Computed values

transition-state theory on r2SCAN+rVV10 predicts that the etch step *Pt + *O → PtO(g) (the Pt is an adatom, and takes O from the terrace) on Pt(111) with 0.9×10¹⁴ O/cm² on its terrace (1.07 nm² supercell) (remark: not checked against measurements; its electronic state is in doubt; the products lie above the transition state) has a base-10 logarithm of the rate constant over the barrier, in s⁻¹, at 25 °C of 3.2, a base-10 logarithm of the rate constant over the barrier, in s⁻¹, at 250 °C of 7.5 and a base-10 logarithm of the rate constant over the barrier, in s⁻¹, at 600 °C of 9.7.
transition-state theory on r2SCAN+rVV10 predicts that the reaction Co(C5H5)(CO)* → Co(C5H5)* + CO* (further dissociation; following CoCp(CO)2 → Co(C5H5)(CO)* + CO*; the grafted Co is bonded to three Ir of the surface) on clean iridium (111) surface (1.02 nm² supercell) (remark: not checked against measurements; a structure isn't fully relaxed; other bonds change too; the saddle may be that of another motion) has a log k (base 10, s⁻¹) relative to the beginning of the reaction pathway, T = 100 °C of 11.1, a log k (base 10, s⁻¹) relative to the beginning of the reaction pathway, T = 200 °C of 11.5, a log k (base 10, s⁻¹) relative to the beginning of the reaction pathway, T = 300 °C of 11.7 and a log k (base 10, s⁻¹) relative to the beginning of the reaction pathway, T = 400 °C of 11.9.
transition-state theory on HSE06-D3(BJ)//r2SCAN+rVV10 with a CCSD(T) cluster correction predicts that the reaction SnCl2(g) + H* → SnHCl2* (insertion in a surface bond) at a surface Ge atom next to Si on H-covered Si(001)-2×1 (2.36 nm² cell) (remark: not checked against measurements) has a log10 surface reaction rate constant (s⁻¹, from the adsorbed state, 800 °C) of 5.6 and a log10 surface reaction rate constant (s⁻¹, from the adsorbed state, 1000 °C) of 6.7.
transition-state theory on RPBE//r2SCAN+rVV10 gives the ligand transfer F* + AlCl3 → Cl* + AlFCl2, which hands Cl to a top Ga atom (originally bonded to 3 F and 2 O) on fluorinated beta-Ga2O3(010), 11.6 F/nm² (1.37 nm² supercell) (remark: r2SCAN+rVV10 missed its lab check on barriers; a higher saddle may lie on the way; the products lie above the transition state; the surface is metastable, as it has a lower form) a log10 k_ads→TS (s⁻¹) at 150 °C, adsorbed state as reactant of 0.4, a log10 k_ads→TS (s⁻¹) at 250 °C, adsorbed state as reactant of 2.8 and a log10 k_ads→TS (s⁻¹) at 350 °C, adsorbed state as reactant of 4.4.
transition-state theory on r2SCAN+rVV10 predicts that the etch step (*Si)2(*SiH)SiF + HF(g) + HF(g) → (*Si)(*SiH)SiF2 + *SiH + HF(g) (HF breaking the Si-Si back bond, with a second HF as the proton's relay) on H-terminated Si(100)-(2×1), one H per dimer atom (1.18 nm² supercell) (remark: this method missed its lab check on barriers) has a log10 k_ads→TS (s⁻¹) at 25 °C, adsorbed state as reactant of -7.6, a log10 k_ads→TS (s⁻¹) at 250 °C, adsorbed state as reactant of 0.8 and a log10 k_ads→TS (s⁻¹) at 600 °C, adsorbed state as reactant of 5.3.
transition-state theory on rev-vdW-DF2//r2SCAN+rVV10 gives the reaction O-Hf(NEtMe)3* → O-HfH(NEtMe)2* + MeN=CHMe (β-hydride elimination; following O-H* + Hf(NEtMe)4 → O-Hf(NEtMe)3* + HNEtMe; the grafted Hf is bonded to one O and one OH of the surface) on α-cristobalite SiO2(101) with 4.9 Q3 silanols (single Si-OH) per nm² (1.63 nm² supercell) (remark: not checked against measurements; the products lie above the transition state; the saddle may be that of another motion) a log k (base 10, s⁻¹), 100 °C of -7.1, a log k (base 10, s⁻¹), 200 °C of -2.9, a log k (base 10, s⁻¹), 300 °C of -0.1 and a log k (base 10, s⁻¹), 400 °C of 1.8.
transition-state theory on ωB97M-V//r2SCAN+rVV10 gives the reaction O-H* + Hf(NMe2)4 → O-Hf(NMe2)3* + HNMe2 (first ligand exchange) on 4H-SiC(0001), with one OH on each top Si atom (0.98 nm² supercell) (remark: r2SCAN+rVV10 missed its lab check on barriers; a barrierless path may exist; a lower path may exist; on the hexagonally stacked one of this polytype's two terraces) a log10 k_ads→TS (k in s⁻¹) at 100 °C of 10.7, a log10 k_ads→TS (k in s⁻¹) at 200 °C of 11.1, a log10 k_ads→TS (k in s⁻¹) at 300 °C of 11.4 and a log10 k_ads→TS (k in s⁻¹) at 400 °C of 11.6.
transition-state theory on r2SCAN+rVV10 gives the reaction O-H* + MoO2Cl2 → O-MoO2Cl* + HCl (first ligand exchange) on hydroxylated bixbyite In2O3(111), with 3.4 bridging OH per nm² (1.78 nm² cell) (remark: this method missed its lab check on barriers; a more strongly bound state lies off this path; the products lie above the transition state) a log10 k_ads→TS (k in s⁻¹) at 100 °C of 4.6, a log10 k_ads→TS (k in s⁻¹) at 200 °C of 6.3, a log10 k_ads→TS (k in s⁻¹) at 300 °C of 7.5 and a log10 k_ads→TS (k in s⁻¹) at 400 °C of 8.3.
transition-state theory on HSE06-D3(BJ)//r2SCAN+rVV10 predicts that the reaction N-H* + HfCl4 → N-HfCl3* + HCl (first ligand exchange) on β-Si3N4(10-10) with 4.5 NH2 and 4.5 NH per nm² (1.32 nm² cell) (remark: r2SCAN+rVV10 missed its lab check on barriers; the products lie above the transition state) has a log10 k_ads→TS (k in s⁻¹) at 100 °C of 6.4, a log10 k_ads→TS (k in s⁻¹) at 200 °C of 7.6, a log10 k_ads→TS (k in s⁻¹) at 300 °C of 8.5 and a log10 k_ads→TS (k in s⁻¹) at 400 °C of 9.0.
transition-state theory on rev-vdW-DF2//r2SCAN+rVV10 gives the reaction H* + H* → H2(g) (recombinative desorption) at neighbouring atoms of two dimers in one row (Si-H and Si-H) on H-covered Si(001)-2×1, with one Sn atom in the nearest like top site that isn't bonded to the site (2.36 nm² cell) (remark: r2SCAN+rVV10 missed its lab check on barriers) a log k (base 10, s⁻¹), 400 °C of -1.1, a log k (base 10, s⁻¹), 600 °C of 2.4, a log k (base 10, s⁻¹), 800 °C of 4.6 and a log k (base 10, s⁻¹), 1000 °C of 6.1.
transition-state theory on RPBE//r2SCAN+rVV10 predicts that the reaction O-H* + AlMe2Cl → O-AlMeCl* + CH4 (first ligand exchange) on monoclinic ZrO2(-111) with a bridging hydroxyl coverage of 4.5 OH/nm² (1.33 nm² supercell) (remark: r2SCAN+rVV10 missed its lab check on barriers; a lower path may exist) has a log10 k_ads→TS (k in s⁻¹) at 100 °C of 6.7, a log10 k_ads→TS (k in s⁻¹) at 200 °C of 8.1, a log10 k_ads→TS (k in s⁻¹) at 300 °C of 9.0 and a log10 k_ads→TS (k in s⁻¹) at 400 °C of 9.6.
transition-state theory on rev-vdW-DF2//r2SCAN+rVV10 gives the reaction H* + H* → H2(g) (recombinative desorption) at neighbouring atoms of two dimers in one row (Ge-H and Ge-H) on otherwise clean Ge(001)-2×1 with one P atom as the first atom's dimer partner (2.56 nm² supercell) (remark: r2SCAN+rVV10 missed its lab check on barriers) a log k (base 10, s⁻¹), 300 °C of 2.3, a log k (base 10, s⁻¹), 400 °C of 3.9 and a log k (base 10, s⁻¹), 500 °C of 5.2.
transition-state theory on r2SCAN+rVV10 gives the reaction Bi (adatom) + As (top layer) → Bi (top layer) + As (adatom) (an adatom's exchange into the top layer) on clean Si(001)-(2×1) with a top layer of As (2.36 nm² supercell) (remark: not checked against measurements) a log k (base 10, s⁻¹), 400 °C of 0.2, a log k (base 10, s⁻¹), 600 °C of 3.2, a log k (base 10, s⁻¹), 800 °C of 5.0 and a log k (base 10, s⁻¹), 1000 °C of 6.3.
transition-state theory on HSE06-D3(BJ)//r2SCAN+rVV10 predicts that the etch step *Al + *OH + HF(g) → *Al-F + H2O(g) (HF turning OH into H2O) on hydroxylated α-Al2O3(0001), with 5.1 terminal OH and 5.1 bridging OH per nm² (1.37 nm² cell) (remark: not checked against measurements; the products lie above the transition state) has a log10 k_ads→TS (s⁻¹) at 25 °C, adsorbed state as reactant of 9.2, a log10 k_ads→TS (s⁻¹) at 250 °C, adsorbed state as reactant of 10.6 and a log10 k_ads→TS (s⁻¹) at 600 °C, adsorbed state as reactant of 11.3.
transition-state theory on rev-vdW-DF2//r2SCAN+rVV10 predicts that the reaction SiH3* + H* → SiH2* + H2(g) (elimination from an adsorbed fragment; the group's H leaves with the other site's H) at two bonded surface atoms (Ge-SiH3 and Ge-H) on otherwise hydrogen-terminated Ge(110) surface (1.36 nm² supercell) (remark: not checked against measurements) has a log k (base 10, s⁻¹), 300 °C of -3.1, a log k (base 10, s⁻¹), 400 °C of -0.7 and a log k (base 10, s⁻¹), 500 °C of 1.0.
transition-state theory on ωB97M-V//r2SCAN+rVV10 predicts that the reaction N-H* + Hf(NMe2)4 → N-Hf(NMe2)3* + HNMe2 (first ligand exchange) on aminated monoclinic HfO2(001), with 3.8 bridging NH2 and 3.8 bridging OH per nm² (1.06 nm² supercell) (remark: r2SCAN+rVV10 missed its lab check on barriers) has a log10 k_ads→TS (k in s⁻¹) at 100 °C of 3.2, a log10 k_ads→TS (k in s⁻¹) at 200 °C of 5.2, a log10 k_ads→TS (k in s⁻¹) at 300 °C of 6.5 and a log10 k_ads→TS (k in s⁻¹) at 400 °C of 7.4.